Calculated properties

LaAl2Si2 (space group P-3m1)
functional: DFT-HSE06
ΔHf: -0.5 eV/atom